HSE06 ΔSCF on r²SCAN+rVV10 geometries run on clean α-Al₂O₃(0001), surface Al atom (bonded to 5 O; 1.5 Å below the adsorbate-free surface's top heavy atom) beside reacted SiMe3F (split into C2H6FSi (on Al and O) and CH3 (on Al)), coverage 0.73 per nm² (remark: its lab check passed, but had no case like this; other products may be lower) finished: Al 2p3/2 CLS relative to the substrate component = 0.28 eV
r²SCAN ΔSCF on r²SCAN+rVV10 geometries run on pristine RuAl(110), surface Al atom (bonded to 6 Ru and 3 Al, and to Co of the adsorbate; level with the adsorbate-free surface's top heavy atom) beside intact adsorbed CoCp(CO)2, coverage 1.00 per nm² (remark: its lab check passed, but had no case like this) finished: Al 2p3/2 CLS relative to the substrate component = 0.18 eV, Al 2p3/2 XPS shift due to initial-state effects, measured from the substrate's own peak = 0.32 eV, final-state relaxation term in BE(Al 2p3/2) − BE(substrate Al 2p3/2) = -0.14 eV
r²SCAN ΔSCF on r²SCAN+rVV10 geometries run on pristine NiAl(110), Al atom (bonded to 3 N, and to Ni of the surface) of intact adsorbed Al(NMe2)3, coverage 1.08 per nm² (remark: its lab check passed, but had no case like this) finished: Al 2p3/2 CLS relative to the substrate component = 0.50 eV, Al 2p3/2 XPS shift due to initial-state effects, measured from the substrate's own peak = -0.07 eV, final-state relaxation term in BE(Al 2p3/2) − BE(substrate Al 2p3/2) = 0.57 eV
HSE06 ΔSCF on r²SCAN+rVV10 geometries run on pristine AlN(101̄0), surface Al atom (bonded to 3 N, and to F of the adsorbate; level with the adsorbate-free surface's top heavy atom; Al-N 1.82 to 2.05 Å, Al-adsorbate F 1.76 Å) beside intact adsorbed WF6, coverage 1.08 per nm² (remark: its lab check passed, but had no case like this; partly dissociated, with a bond stretched by over 18%; at best metastable, as a reacted form is lower) finished: Al 2p3/2 CLS relative to the substrate component = 1.80 eV
HSE06 ΔSCF on r²SCAN+rVV10 geometries run on hydroxylated α-cristobalite SiO₂(101) (single silanols, 4.9 OH/nm²), Al atom (in C4H9AlO; bonded to O and C, and to 2 O of the surface) of the adsorbed product of the step O-AlMe(OiPr)* + H → O-Al(OiPr)(CH2)* + H2 (earlier: AlMe2(OiPr) monomer binds at O-H and loses Me as CH4), coverage 0.61 per nm² (remark: not checked against measurements; the product may have lower forms) finished: Al 2p3/2 core-level shift relative to Al bonded to O and 2 C in gas-phase AlMe2(OiPr) = 0.14 eV